With r2SCAN, we obtain for monoclinic CuAu2FrSe2 (C2/m) (remark: without LO-TO splitting) a highest Γ-point phonon frequency of 301 cm^-1.
With HSE06, we obtain for FeCo2AlC (P4/mmm) (+2% biaxial strain in the (100) plane, other dimensions held) (remark: doubtful: the reference from which the result counts may be unsound; without LO-TO splitting) a highest Γ-point phonon frequency of 723 cm^-1.